Computed values

According to r2SCAN, La9In4C (I4/m) has an average Bader volume per La atom of 29.2 Å3, an average Bader volume per In atom of 43.5 Å3 and an average Bader volume per C atom of 18.2 Å3.

According to r²SCAN+U, LiFeGe2O6 (No. 15) has an average Bader volume per Li atom of 3.3 Å3, an average Bader volume per Fe atom of 7.6 Å3, an average Bader volume per Ge atom of 7.7 Å3 and an average Bader volume per O atom of 13.8 Å3.

According to r2SCAN, TaCoRh (No. 194) has an average Bader volume per Ta atom of 12.7 Å3, an average Bader volume per Co atom of 12.3 Å3 and an average Bader volume per Rh atom of 16.3 Å3.

At the r2SCAN level, SrZn3In9 (No. 12) shows an average Bader volume per Sr atom of 22.2 Å3, an average Bader volume per Zn atom of 18.9 Å3 and an average Bader volume per In atom of 26.6 Å3.

At the r2SCAN level, Nb6V3Ni3C2 (No. 44) shows an average Bader volume per Nb atom of 14.7 Å3, an average Bader volume per V atom of 12.2 Å3, an average Bader volume per Ni atom of 14.8 Å3 and an average Bader volume per C atom of 11.1 Å3.

According to r2SCAN, Sc4MgIr2Ga (No. 166) has an average Bader volume per Sc atom of 11.1 Å3, an average Bader volume per Mg atom of 6.8 Å3, an average Bader volume per Ir atom of 35.7 Å3 and an average Bader volume per Ga atom of 21.5 Å3.

According to r2SCAN, ScTiZnAl (I-4m2) has an average Bader volume per Sc atom of 11.7 Å3, an average Bader volume per Ti atom of 14.0 Å3, an average Bader volume per Zn atom of 21.4 Å3 and an average Bader volume per Al atom of 22.1 Å3.

According to r2SCAN, ScIr4Al3 (P4/mmm) has an average Bader volume per Sc atom of 8.6 Å3, an average Bader volume per Ir atom of 22.7 Å3 and an average Bader volume per Al atom of 4.6 Å3.

At the r²SCAN+U level, Rb2NpBr6 (No. 128) shows an average Bader volume per Rb atom of 31.3 Å3, an average Bader volume per Np atom of 19.3 Å3 and an average Bader volume per Br atom of 42.0 Å3.

At the r2SCAN level, Eu2ZnAl7 (No. 99) shows an average Bader volume per Eu atom of 20.7 Å3, an average Bader volume per Zn atom of 25.7 Å3 and an average Bader volume per Al atom of 19.4 Å3.

According to r2SCAN, Ag2Co2US6 (C2/m) has an average Bader volume per Ag atom of 18.3 Å3, an average Bader volume per Co atom of 9.5 Å3, an average Bader volume per U atom of 17.9 Å3 and an average Bader volume per S atom of 21.1 Å3.

At the r2SCAN level, ScPt2Sn2 (P21/m) shows an average Bader volume per Sc atom of 10.9 Å3, an average Bader volume per Pt atom of 25.2 Å3 and an average Bader volume per Sn atom of 21.0 Å3.

At the r²SCAN+rVV10 level, C9H13Cl2N3O4PtS (No. 2) shows an average Bader volume per Cl atom of 31.3 Å3.

At the r2SCAN level, Mg4Zn3 (No. 176) shows an average Bader volume per Mg atom of 7.9 Å3 and an average Bader volume per Zn atom of 31.7 Å3.

According to r²SCAN+U+rVV10, Fr3Mn2Cl7 (No. 139) has an average Bader volume per Fr atom of 40.3 Å3, an average Bader volume per Mn atom of 11.5 Å3 and an average Bader volume per Cl atom of 30.2 Å3.

At the r2SCAN level, Ti3Mn4Si4 (No. 71) shows an average Bader volume per Ti atom of 10.5 Å3, an average Bader volume per Mn atom of 12.7 Å3 and an average Bader volume per Si atom of 17.3 Å3.

At the r2SCAN level, CaAlPaO5 (C2/c) shows an average Bader volume per Ca atom of 13.2 Å3, an average Bader volume per Al atom of 3.6 Å3, an average Bader volume per Pa atom of 15.5 Å3 and an average Bader volume per O atom of 16.6 Å3.

At the r2SCAN level, Sr3CdPtO6 (No. 167) shows an average Bader volume per Sr atom of 16.1 Å3, an average Bader volume per Cd atom of 15.9 Å3, an average Bader volume per Pt atom of 11.9 Å3 and an average Bader volume per O atom of 13.4 Å3.

According to r2SCAN, Ba3Si4 (No. 71) has an average Bader volume per Ba atom of 29.7 Å3 and an average Bader volume per Si atom of 27.7 Å3.

According to r²SCAN+U, La8CoMn7O24 (Pm-3m) has an average Bader volume per La atom of 17.7 Å3, an average Bader volume per Co atom of 7.2 Å3, an average Bader volume per Mn atom of 6.9 Å3 and an average Bader volume per O atom of 11.4 Å3.

At the r²SCAN+rVV10 level, C28H37N3O9 (No. 1) shows an average Bader volume per C atom of 8.5 Å3, an average Bader volume per H atom of 5.5 Å3, an average Bader volume per O atom of 15.2 Å3 and an average Bader volume per N atom of 12.9 Å3.

At the r2SCAN level, NaInCl2F2 (P2/c) shows an average Bader volume per Na atom of 9.2 Å3, an average Bader volume per In atom of 12.8 Å3, an average Bader volume per Cl atom of 29.2 Å3 and an average Bader volume per F atom of 17.6 Å3.

According to r2SCAN, Y8CoIr2 (No. 12) has an average Bader volume per Y atom of 23.4 Å3, an average Bader volume per Co atom of 38.6 Å3 and an average Bader volume per Ir atom of 42.8 Å3.

At the r2SCAN level, TaNi4Al3 (No. 166) shows an average Bader volume per Ta atom of 13.4 Å3, an average Bader volume per Ni atom of 16.8 Å3 and an average Bader volume per Al atom of 6.4 Å3.

At the r2SCAN level, Pt3B (Imm2) shows an average Bader volume per Pt atom of 16.2 Å3 and an average Bader volume per B atom of 5.4 Å3.

According to r2SCAN, Mg5Pt (No. 51) has an average Bader volume per Mg atom of 14.4 Å3 and an average Bader volume per Pt atom of 56.7 Å3.

According to r2SCAN, Y2Rh5Zn5 (No. 47) has an average Bader volume per Y atom of 15.9 Å3, an average Bader volume per Rh atom of 20.0 Å3 and an average Bader volume per Zn atom of 13.2 Å3.

According to r2SCAN, K2NaCrH6 (Fm-3m) has an average Bader volume per K atom of 20.2 Å3, an average Bader volume per Na atom of 9.8 Å3, an average Bader volume per Cr atom of 11.3 Å3 and an average Bader volume per H atom of 12.0 Å3.

According to r²SCAN+U, Ce3CCl5 (No. 15) has an average Bader volume per Ce atom of 21.4 Å3, an average Bader volume per C atom of 21.3 Å3 and an average Bader volume per Cl atom of 31.0 Å3.

According to r2SCAN, Nb4CuGaC2 (No. 187) has an average Bader volume per Nb atom of 13.5 Å3, an average Bader volume per Cu atom of 17.6 Å3, an average Bader volume per Ga atom of 19.4 Å3 and an average Bader volume per C atom of 11.1 Å3.

According to r²SCAN+U, Sr4Ca4Mn7FeO24 (No. 8) has an average Bader volume per Sr atom of 14.3 Å3, an average Bader volume per Ca atom of 11.3 Å3, an average Bader volume per Mn atom of 6.5 Å3, an average Bader volume per Fe atom of 6.5 Å3 and an average Bader volume per O atom of 11.4 Å3.

At the r2SCAN level, Heusler Pd2MnSn shows an average Bader volume per Pd atom of 18.2 Å3, an average Bader volume per Mn atom of 11.6 Å3 and an average Bader volume per Sn atom of 17.2 Å3.